DFT results

r²SCAN+rVV10 predicts that C15H16N2O3S (P-1, triclinic) has an effective mass of electrons in the [1−10] direction of 11 m₀ and an electron effective mass along an axis tilted 10 degrees from [101] of 47 m₀.
r²SCAN+rVV10 predicts that Fr2Sr2BiSb (P4mm, tetragonal) has an electron effective mass in the ab plane of 0.18 m₀ and a m_e* along c of 0.20 m₀.
r²SCAN+U gives K3Ca2WO6 (C2/m) an electron effective mass m_e* at 3° from a of 1.6 m₀, an electron m* (∥ b) of 3.8 m₀ and an electron effective mass m_e* at 3° from the (001) normal of 3.9 m₀.
r²SCAN+rVV10 predicts that Ba4CaSe5 (R-3m, rhombohedral) has an electron effective mass in the ab plane of 0.42 m₀ and a m_e* along c of 0.45 m₀.